Compound & Symmetry & Case & expt. & Theory & Magnetic moment [μB per atom] \\
\hline
CoAgCu2 & C2/m & biaxially strained by +1% in the (001) plane & - & DFT (PBE) & 0.40 \\
Ba3CrNiO6 & R-3c & - & - & PBE+U & 0.00 \\
Fe2Si & P63/mmc & - & - & DFT (PBEsol) & 1.03 \\
cubic SrRuO3 & Pm-3m & - & SrRuO3 (orthorhombic): saturation moment per atom = 0.28 μB (low temperature) & TPSS & 0.41 \\
CrRh3 & Pm-3m & - & - & PW91 & 0.31 \\
Nd2CuO4 & I4/mmm & biaxially strained by +1.5% in the (001) plane & - & DFT-LDA & 0.79 \\
MnFeCoPd & Pmm2 & using the MnFeCoNi cell parameters & - & DFT (PBEsol) & 0.00 \\
CoAg3 & R-3m & - & - & TPSS & 0.46 \\